Calculated properties

HSE06 ΔSCF on r²SCAN+rVV10 geometries predicts that a C atom (in a molecule with no bond to the surface; bonded to 2 C and 2 Co) of intact adsorbed dicobalt hexacarbonyl tert-butylacetylene on amorphous SiO2 bearing 4.1 silicon-bound CH3 groups per square nanometer (coverage 0.69 per nm²) (remark: not checked against measurements; one small patch, and a learned potential made the glass) has a core-level C 1s binding-energy shift (relative to C bonded to 2 C and 2 Co in gaseous CCTBA) of -0.93 eV. CCSD(T)//ωB97X-D3(BJ) predicts that the gas-phase dissociative ionization e⁻ + nPrCHO → CH2CHO⁺ (rearranged) + C2H5 + 2 e⁻ (parent molecule: butanal) has a thermochemical threshold energy at 0 K of 12.56 eV. r²SCAN predicts that Sb replacing Cu at the Σ5 [001](210) symmetrical tilt boundary of fcc Cu (one Sb atom per 0.14 nm² of boundary, pulled along its normal at 0 K with the lateral lattice held, 30-site bicrystal 3.6 Å across at its narrowest with boundaries 12 Å apart, strain counted from the clean bicrystal's length) (remark: not fully relaxed) has a radius of the largest void, to the nearest nucleus (at 21% strain) of 2.6 Å and a largest lateral slip between neighbouring atoms (at 21% strain) of 0.5 Å. scalar-relativistic r²SCAN predicts that a free pair of neutral rubidium and lutetium atoms (lowest electronic state found, spin-unrestricted) has an expectation value of S² (0.35 Å apart) of 0.00, an expectation value of S² (0.4 Å apart) of 0.00, an expectation value of S² (0.45 Å apart) of 2.01, an expectation value of S² (0.5 Å apart) of 2.00, an expectation value of S² (0.6 Å apart) of 0.00 and an expectation value of S² (0.7 Å apart) of 0.00. ωB97M-V/SMD//B3LYP-D4 with 12 explicit outer waters gives aqueous [MoF3(OH)(H2O)2] (octahedral, triplet) a total intrinsic atomic orbital charge on the outer waters of 0.26 e. scalar-relativistic CCSD(T) gives an isolated pair of neutral H and C atoms (lowest electronic state found, spin-unrestricted) (remark: unlike r2SCAN's) a net number of unpaired spins (0.5 Å apart) of 1, a net number of unpaired spins (0.6 Å apart) of 1, a net number of unpaired spins (0.7 Å apart) of 1 and a net number of unpaired spins (0.8 Å apart) of 1. r²SCAN gives Ni substituting for W (NiW) in WC in P-6m2, #187 a Bader charge of Ni of 0.44 e, a magnetic moment of Ni of 0.0 μB, a relaxation volume of -2.3 Å³, a shortest Ni-C distance of 2.24 Å and a shortest Ni-W distance of 2.80 Å. HSE06 predicts that H interstitial in amorphous In-Ga-Zn-O (In:Ga:Zn = 10:1:1) (mean over sites) (remark: a learned potential made the glass; not checked against measurements; leaves out levels buried in the valence band, so may be too shallow; some of its traps are shallow in r2SCAN, and may ionise in a larger cell) has a filled Kohn-Sham defect level relative to the conduction band minimum (charge -1, as a hydroxyl beside two trapped electrons) of -0.55 eV. LAK on r²SCAN geometries predicts that an O atom (bonded to 1 In and 3 Ga; 3.56 Å from the defect) at interstitial H (charge +1; as a hydroxyl; nearest metals Ga at 2.4 Å, In at 2.7 Å, Ga at 3.0 Å, Ga at 3.0 Å and In at 3.1 Å) in amorphous In-Ga oxide (In:Ga = 1:1) (remark: such values missed their lab check; a learned potential made the glass) has a quadrupole coupling C_Q of ¹⁷O of -2.86 MHz. optB88-vdW//r²SCAN+rVV10 predicts that the reaction O-H* + ZnEt2 → O-ZnEt* + C2H6 (ZnEt2 = diethylzinc) on a-Al2O3 (7.2 OH/nm²) (1.11 nm² cell) (remark: r2SCAN+rVV10 missed its lab check on barriers; one patch of a glass that a learned potential made; the slab has a lower form) has an activation barrier (from the adsorbed state) of 0.47 eV and a transition-state energy (relative to the separated reactants) of -0.63 eV. ωB97M-V//ωB97X-D3(BJ) gives the gas-phase dissociative ionization e⁻ + InH2(hmds) → InH(hmds)⁺ + H + 2 e⁻ (hmds: bis(trimethylsilyl)amido) (remark: not checked against measurements) a thermochemical threshold energy at 0 K of 8.90 eV. r²SCAN+rVV10 gives a Cl atom (bonded to Si) of gaseous chlorotrimethylsilane (SiMe3Cl) (isolated molecule) a bond length Cl-Si of 2.08 Å. HSE06 on r²SCAN geometries gives an In atom (bonded to 5 O and 1 H; to 6 O without the defect; 1.90 Å from the defect) at an O vacancy holding two H (charge 0; as two H on metals; the missing O was bonded to 2 In, 1 Ga and 1 Zn; nearest metals Ga at 2.0 Å, In at 2.4 Å, Zn at 2.4 Å, In at 2.5 Å and In at 3.2 Å) in amorphous In-Ga-Zn oxide (In:Ga:Zn = 4:1:1) (remark: such values missed their lab check, which had only other elements; a learned potential made the glass) a quadrupole coupling C_Q of ¹¹⁵In of 184 MHz. RPBE gives N at the Σ19 (116)[1-10] symmetric tilt grain boundary in bcc Mo (one solute atom per 0.61 nm²) (remark: the same calculation in r2SCAN missed its lab check) a segregation energy from an interstitial site in bulk Mo (negative if bound) (most stable site) of -1.89 eV. r²SCAN gives a Zn atom (bonded to 4 O; 3.73 Å from the defect) at an O vacancy (charge 0; the missing O was bonded to 1 In and 3 Zn; nearest metals In at 1.7 Å, Zn at 1.8 Å, Zn at 1.9 Å, Zn at 2.3 Å and Zn at 3.4 Å) in amorphous In-Zn-O with In:Zn = 1:3 (remark: not checked against measurements; a learned potential made the glass; with the core hole its sign may differ) an initial-state Zn 1s binding-energy shift (relative to its element's mean in the defect-free film) of 0.06 eV and an initial-state Zn 1s binding-energy shift (relative to the same atom without the defect) of -0.47 eV. r²SCAN+rVV10 with HSE06 band edges predicts that Zr on Ge's site in α-GeTe in R3m (in the growth that favours it most, with chemical potentials relative to the elements of -3.28 eV for Zr and 0 eV for Ge) (remark: not checked against measurements) has a formation energy with Fermi level at valence band top (charge +2) of 1.53 eV, a formation energy with Fermi level at valence band top (charge 0) of 2.58 eV and a formation energy with Fermi level in mid gap of 2.25 eV. HSE06 predicts that Mo in an interstitial position (Mo_i) in rutile MgF2 in P42/mnm, #136 (remark: this charge state isn't settled) has a distance from the Mo atom to its nearest neighbour, F (charge +4) of 1.93 Å, a distance from the Mo atom to its nearest neighbour, F (charge +3) of 2.00 Å, a distance from the Mo atom to its nearest neighbour, F (charge +2) of 2.07 Å, a distance from the Mo atom to its nearest neighbour, F (charge +1) of 2.16 Å, a distance from the Mo atom to its nearest neighbour, F (charge 0) of 2.19 Å and a distance from the Mo atom to its nearest neighbour, F (charge -1) of 2.28 Å. r²SCAN+rVV10 predicts that polar orthorhombic HfO2 with Sn substituting for 25% of the cations (stress-free, one quasi-random Hf24Sn8O64 cell) (remark: not checked against measurements) has a lattice constant a of 5.266 Å, a lattice constant b of 5.005 Å and a lattice constant c of 5.058 Å. rev-vdW-DF2 predicts that the band of the Si-Si stretch of SiH2 bonded to Cl and Si (mixed with the motion of the slab's own bonds; one mode per cell) at the reacting site after the step SiH2Cl2(g) → SiH2Cl* + Cl* (at the two atoms of one dimer (bare Si and bare Si)) on Si(001)-(2×1):H surface (termination intact outside the sites involved) (2.4 nm² cell) (remark: the product may have lower forms) has a mean length of the stretching bonds of 2.343 Å. B2GP-PLYP-D3(BJ)//ωB97X-D3(BJ) predicts that the gas-phase dissociative ionization e⁻ + IrHF3 → IrHF2 + F⁺ + 2 e⁻ (remark: not checked against measurements) has a thermochemical threshold energy at 0 K of 20.14 eV. CCSD(T)//ωB97X-D3(BJ) predicts that the gas-phase ion-pair formation e⁻ + SiEtCl2 → SiEtCl⁺ + Cl⁻ + e⁻ (remark: not checked against measurements) has a thermochemical threshold energy at 0 K of 8.24 eV. PBE0-D3(BJ)//ωB97X-D3(BJ) predicts that the gas-phase reaction HfCpCl3 + Si(OCH3)(OSiH3)3 → Hf(CH3O)Cl3 + Si(OSiH3)3(cyclo[CHCHCHCHCH]) (second reactant: a molecular model of a methoxy group; surface modeled: silica) (remark: not checked against measurements; another of the model's groups binds in the highest saddle, which may lie too low) has an activation enthalpy at 298 K (from separated reactants, singlet path) of 149.4 kJ/mol. LAK gives Cu5Sn2S7 in C2, #5 (r2SCAN structure, axes b < c < a) a mean Fermi velocity of 2.87 ×10⁵ m/s. HSE06 gives an O vacancy near the interface of amorphous Al2O3 on amorphous InGa3Zn2O8 (3.1 Å into the amorphous Al2O3 from interface 2, at a site bonded to 3 Al) (remark: one site in one model) a net spin moment (charge state 0) of 0.00 μB and a shortest distance across the vacancy, Al-Al (charge state 0) of 2.60 Å.